Calculated properties

When Bi4Sb3Se (Pm) (on the lattice of Bi4As3Se) is calculated with PBEsol+D3(BJ), the theoretical bandgap is 0.00 eV.
We ran r2SCAN on Ag2SnBiTe4 (Imma) (Imma configuration, 46% heteroatomic pairs) and found that its average DOS within approximately ±0.4 eV of the Fermi level is 0.272 states/eV per atom and its energy per atom referenced to the P2/m atomic arrangement is 1.723 meV atom⁻¹.